compound; symmetry; case; functional; result
La2Ir6Zn; P-3m1; -; PET-OMAD-S (machine-learned potential); "C44 8.32 GPa; maximum phonon frequency at Γ (simulation cell) 199.2 cm⁻¹; Poisson's ratio (Voigt–Reuss–Hill average) 0.438; aggregate compressional wave velocity VP 3.335 km/s; vt (polycrystal) 1.107 km/s; Debye temperature from elastic constants 142.6 K"
Mg2AgAlS4; I-42m; point defect Cu_{Mg}, on 1 of 10 sublattice sites; PBEsol; "total spin magnetic moment of the cell 1 μ_B; largest local magnetic moment (spin contribution) 0.285 μ_B"